With r²SCAN, we obtain for the (013) surface of HgCd3Sb3As2P3 (P21) (remark: may be polar) an E_surf of 0.4 J/m^2. Calculations on MnFeAs2 (C2/m, No. 12) (double counting: fixed, bands: r2scan, kelvin: 600, wavelength: 5000) with r2SCAN+DMFT at 600 K with no U on the anions and a fixed double counting, paramagnetic, from the conductivity under 0.5 eV yield a DMFT plasma frequency from the optical conductivity below 0.5 eV of 3.87 eV. Calculations on KCoAs (P4/nmm, No. 129) with r²SCAN yield a net spin moment of 0.0 μ_B/atom. Calculations on Y(O2)F (P-6m2, No. 187) (element: O, hole: whole) with r2SCAN, with a whole hole yield a position of the first maximum in the first derivative of the full-core-hole O K-edge XAS spectrum of 531.6 eV, an O K-edge first-peak energy with a full core hole of 532.0 eV, a cross-section σ at the first oxygen K-edge NEXAFS peak with a full 1s hole of 4.880 Mb and an O K-edge XANES main peak position with a full core hole of 532.0 eV. Calculations on Cu3NiPd2O6 (Pmna, No. 53) (temperature: 300, mass of: Pd, mass: 60.0) with Boltzmann equation in r2SCAN, with Pd's mass set to 60 (remark: without scattering by spins) yield a directionally averaged κ_L at 300 K from the r2SCAN phonon BTE with one element's mass altered of 46.11 W/(m K), a phonon thermal conductivity κ_ph in the highest-κ direction at 300 K, from the Boltzmann equation with r2SCAN and a modified mass for one element of 51.33 W/(m K), a lowest directional κ_L at 300 K (r2SCAN, phonon BTE, mass of one element altered) of 39.96 W/(m K), a κ_lat anisotropy ratio (max/min) at 300 K from the r2SCAN phonon BTE with mass substitution on a single element of 1.28, an isotopically pure average lattice thermal conductivity at 300 K (r2SCAN, BTE, one element's mass changed) of 48.19 W/(m K) and an a-axis lattice thermal conductivity κ_lat at 300 K with mass substitution on one element (r2SCAN, phonon BTE) of 47.05 W/(m K). Calculations on As2Te (P-3m1, No. 164) with Meep, on r2SCAN+D4 yield an ER of the wire-grid polarizer (WGP) at 248 nm of 18.7 dB and a transmittance of the wire-grid polariser at a wavelength of 248 nm of 45 %. With r²SCAN, we obtain for CdZnO2 (I-42d, No. 122) (temperature: 300) a c-axis lattice thermal conductivity at 300 K from the Boltzmann transport equation with r2SCAN of 9.76 W/(m K) and a r2SCAN gain in phonon thermal conductivity at 300 K with all elements monoisotopic of 3.8 %. With r2SCAN, by a search for non-collinear orders, we obtain for antiperovskite Mn3NiN (Pm-3m) a net magnetisation with non-collinear spins allowed of 0.00 μB per formula unit. With r²SCAN, we obtain for VO2F (Cc, No. 9) a theoretical direct gap E_g^dir of 2.10 eV. Calculations on GeSi2N4 (R-3, No. 148) with HSE yield a largest principal value of the lattice thermal conductivity tensor at 300 K (HSE06, phonon BTE) of 104.39 W/(m K). Calculations on B2 MgPd (without spin polarization) with r2SCAN+rVV10 yield a formation energy per atom of -0.7 eV/atom. Calculations on Os12GeSi11 (P3, No. 143) with r2SCAN, Reuss's bound at 300 K yield a B_R (300 K, r2SCAN) of 216.7 GPa. With r²SCAN, we obtain for the (111) face of Mg2AuGa8 (P4/mmm, No. 123) an E_surf of 0.6 J/m^2. With r²SCAN, we obtain for Na2ZnSnSe4 (I-42m, No. 121) a formation energy per atom of -0.9 eV/atom. Calculations on double perovskite Bi2FeCrO6 with r²SCAN yield a maximum on-site magnetic moment of 3.82 μB, a J_s of 0.19 T and a FM stabilisation energy against the most favourable competing order of -58 meV per magnetic atom. With r²SCAN, we obtain for MnRuAl3 (P3m1, No. 156) a maximum on-site magnetic moment of 3.62 μB, a J_s of 0.58 T, an absolute DOS spin polarization at E_F of 1 % and a FM stabilisation energy against the most favourable competing order of 17 meV per magnetic atom. With r²SCAN, we obtain for SrCu4Zn2 (Pnma) a formation energy per atom of -0.1 eV/atom. With PET-OMATPES scaled to r2SCAN, in a cluster expansion on structures that the potential relaxed and DFT didn't, we obtain for MnFeNi2B4 (Pmm2) (pair: Fe Ni) (remark: or higher) a complete disordering temperature (MLIP-based cluster expansion, scaled to DFT) of 4000 K. With the Bethe-Salpeter equation for an X-ray absorption spectrum (on r2SCAN's bands), we obtain for NH3OF4 (P1, No. 1) a X-ray absorption cross section at the first maximum of the oxygen K edge from the Bethe–Salpeter equation of 9.56 Mb. With r²SCAN, we obtain for Cs2TlGaTe4 (I-42m, No. 121) a formation energy per atom of -0.8 eV/atom. With r²SCAN, we obtain for ScMnFeAl (F-43m) a theoretical energy gap of 0.0 eV. With r2SCAN+U, we obtain for Ge2VO6 (P4_2/mnm, No. 136) a formation energy per atom of -2.1 eV/atom. Calculations on Na2AgPO4 (Pmn2_1, No. 31) with a calculation of effective masses (r2SCAN on HSE06's structure, without spin-orbit coupling) yield an electron density-of-states effective mass of 0.49 m0, a m*_DOS,h of 7.49 m0, an avg. m_h* of 4.13 m0, a minimum CB to CB+1 separation ΔE_min around the CBM of 1.93 eV, a smallest principal value of the conduction-band effective mass tensor of 0.42 m0 and a m*_e along the heaviest axis of 0.55 m0. With r2SCAN+rVV10, we obtain for the (10-12) surface of Tl2SiF6 (P-3m1) an E_surf of 0.3 J/m^2. With HSE, we obtain for CsSrAsSe4 (P212121) a theoretical energy gap of 2.2 eV. Calculations on Pb2HfTiO6 (P4mm, No. 99) with r²SCAN yield a mean atomic volume of 14 A^3/atom. Calculations on GeSiB5 (Cm, No. 8) (temperature: 300) with r2SCAN+rVV10 yield a c-axis lattice thermal conductivity at 300 K from the Boltzmann transport equation with r2SCAN of 64.29 W/(m K). Calculations on Ca2FeOsO6 (Cmc21) with r2SCAN+U yield a net spin moment of 0.0 μ_B/atom. With r²SCAN, we obtain for MnIn2O4 (Fd-3m) (temperature: 300) (remark: without scattering by spins) a lattice thermal conductivity along the most conductive direction at 300 K (BTE, r2SCAN) of 18.60 W/(m K), a Tr(κ_L)/3 of the isotopically pure material at 300 K (BTE, r2SCAN functional) of 18.64 W/(m K), an aa component of the lattice thermal conductivity tensor at 300 K (BTE with r2SCAN force constants) of 18.60 W/(m K), a κ_ph(300 K) parallel to b from the Peierls–Boltzmann equation at the r²SCAN level of 18.60 W/(m K) and a c-axis lattice thermal conductivity at 300 K from the Boltzmann transport equation with r2SCAN of 18.60 W/(m K). Calculations on La2ScAlO6 (P2_1/c, No. 14) with HSE yield a theoretical direct gap E_g^dir of 5.93 eV. With GGA-PBEsol, we obtain for Pd4Ag3Cd (I4/mmm, No. 139) an incompressibility of 152 GPa. Calculations on Rb2WO3(TeO3) (P2_13, No. 198) (temperature: 300) with Boltzmann equation in PET-MAD, on a structure that the potential relaxed and DFT didn't yield a mean phonon thermal conductivity κ_ph at 300 K from the Peierls-Boltzmann equation with a learned interatomic potential of 1.16 W/(m K), a maximum directional lattice thermal conductivity κ_lat at T = 300 K (BTE with MLIP force constants) of 1.16 W/(m K), a phonon thermal conductivity κ_ph in the direction where it is lowest, from the Boltzmann equation with an ML potential at 300 K of 1.16 W/(m K), a ratio of maximum to minimum directional lattice thermal conductivity at 300 K from the Boltzmann transport equation with a machine learning interatomic potential of 1.00, a κ_L,avg (300 K, isotopically pure, BTE, MLIP) of 1.17 W/(m K) and a MLIP-BTE average phonon linewidth normalized by frequency at 300 K of 3.64 %.